Computed values

r2SCAN+rVV10 gives the reaction O-H* + Ru(EtCp)2 → O-Ru(EtCp)* + EtCpH (Ru(EtCp)2 = bis(ethylcyclopentadienyl)ruthenium) at a full inhibitor layer of (dimethylamino)dimethyl(octyl)silane (bound by SiMe2(nOct)(NMe2) + H* → SiC10H23* + C2H7N; 2.8 per nm²), less one molecule per cell, on amorphous SiO2 film surface with an areal OH density of 4.1/nm² (1.45 nm² cell) (remark: an unconfirmed saddle; one patch of a glass that a learned potential made; the reference layer relaxed to a lower form; the slab has a lower form) a Bader net atomic charge of the reacting O at the saddle point of -1.55 e, a Bader net atomic charge of the reacting H at the saddle point of 0.12 e, a Bader net atomic charge of the reacting Ru at the saddle point of 0.80 e and a Bader net atomic charge of the reacting C at the saddle point of -0.05 e.